Simulation summary

An O atom (of a hydroxyl; neighbours Zn at 1.95 Å (which has 4 O), Zn at 2.07 Å (4 O), In at 2.35 Å (6 O); H at 0.969 Å; 0.97 Å from the defect) at interstitial H (charge +1; as a hydroxyl; nearest metals Zn at 2.4 Å, Zn at 2.5 Å, In at 2.7 Å, Ga at 3.5 Å and In at 3.6 Å) in amorphous InGaZnO4 of low density (5.24 g/cm³) (1 eV broadening, energy scale calibrated to ZnO's measured peak) was studied in r²SCAN with half a core hole (remark: not checked against measurements; a learned potential made the glass), where its absolute height of the 1st of 3 peaks in the oxygen K-edge absorption spectrum equals 1.46 Mb, its cross section at the 2nd of 3 maxima in the O K-edge NEXAFS equals 0.58 Mb and its O K-edge XANES peak cross-section (peak 3 of 3) equals 0.42 Mb.
An O atom (neighbours Ga at 1.83 Å (which has 4 O), In at 2.03 Å (5 O), In at 2.15 Å (6 O)) in amorphous indium gallium zinc oxide with an atomic ratio of In:Ga:Zn = 5:1:3 (quenched structure 3, no defects, broadening of 1 eV, energy axis shifted so the ZnO peak matches experiment) was studied in LAK with a full core hole on r²SCAN geometries (remark: not checked against measurements; a learned potential made the glass), where its absolute height of the 1st of 3 peaks in the oxygen K-edge absorption spectrum equals 0.86 Mb, its cross section at the 2nd of 3 maxima in the O K-edge NEXAFS equals 0.52 Mb and its O K-edge XANES peak cross-section (peak 3 of 3) equals 0.37 Mb.
Within LAK with a full core hole on r²SCAN geometries, an O atom (neighbours Ga at 1.83 Å (which has 4 O), Zn at 1.93 Å (4 O), In at 2.22 Å (6 O)) in amorphous indium gallium zinc oxide with an atomic ratio of In:Ga:Zn = 1:1:4 (quenched structure 4, no defects, broadening of 1 eV, energy axis shifted so the ZnO peak matches experiment) (remark: not checked against measurements; a learned potential made the glass) is found to have an absolute height of the 1st of 4 peaks in the oxygen K-edge absorption spectrum of 0.86 Mb, a cross section at the 2nd of 4 maxima in the O K-edge NEXAFS of 0.91 Mb, an O K-edge XANES peak cross-section (peak 3 of 4) of 0.68 Mb and a σ_abs at the 4th of 4 O K-edge maxima of 0.36 Mb.
An O atom (neighbours Zn at 1.98 Å (which has 5 O), In at 2.02 Å (5 O), In at 2.15 Å (6 O); 3.02 Å from the defect) at an O vacancy (charge 0; the missing O was bonded to 2 In and 1 Ga; nearest metals Ga at 1.6 Å, In at 1.9 Å, In at 2.6 Å, Zn at 2.7 Å and Zn at 2.9 Å) in amorphous In-Ga-Zn oxide (In:Ga:Zn = 2:1:1) (1 eV broadening, energy scale calibrated to ZnO's measured peak) was studied in r²SCAN with half a core hole (remark: not checked against measurements; a learned potential made the glass), where its absolute height of the 1st of 3 peaks in the oxygen K-edge absorption spectrum equals 0.98 Mb, its cross section at the 2nd of 3 maxima in the O K-edge NEXAFS equals 0.68 Mb and its O K-edge XANES peak cross-section (peak 3 of 3) equals 0.80 Mb.